Simulation summary

At the DFT (PBEsol) level, a neutral Al vacancy (site 4 of 4) in ScHf2Al9 (space group P4/mmm) (24-atom cell, from the pure elements) shows a defect formation energy of 1.5 eV.
At the hybrid DFT (HSE06) level, a neutral In antisite on the Ir site (InIr) in Ti$_{2}$Ir$_{2}$In (space group P4/mbm, no. 127) (vs. pure elements, 40 atoms/cell) (remark: doubtful: it includes the strain energy of another functional's geometry) shows a defect formation energy of 1.6 eV.